Calculated properties

Crystal; System; Method; Remark; O-H distance in the transition state (breaking bond) [Å]; Magnitude of the transition state's imaginary frequency (rigid slab) [cm-1]; Net Bader charge on the adsorbate in the transition state [e]; Zero-point correction to the forward barrier [eV]
cleavage of adsorbed OH into coadsorbed H and O on an Ru(101̄5) surface with a preexisting O coverage of 8.9 nm⁻²; 1.35 nm² surface supercell; rev-vdW-DF2; "the barrier may be too high, as the path starts above the reactants' lowest state; the layer rearranges into a higher form than its reference, and a lower one may exist; the search may have missed a lower arrangement of the layer"; 1.38; 1311; -0.67; -0.20